- hexagonal SnSr$_3$O (P6$_3$/mmc): HSE calculated direct gap E$_g$^dir 1.28 eV, calculated fundamental gap including spin–orbit effects 1.07 eV, mass per unit volume 4.71 g/cm³, energy above the convex hull of competing phases 31 meV/atom [experiment: SnSr3O (perovskite type, Pm-3m): density 4.78 g/cm³]
- tetragonal RuNb$_3$ (P4/mmm): r²SCAN net magnetization 0.00 Bohr magnetons per atom